r²SCANh gives BeAg2SnTe3S (P1) (remark: doubtful: it includes the strain energy of another functional's geometry) an energy of mixing from BeAg2SnS4 and BeAg2SnTe4 in the I-4 structure of 18.24 meV/atom.